CsLaTi2O6 (P4/mmm) was studied in DFT-HSE06, where its calculated energy band gap equals 3.00 eV.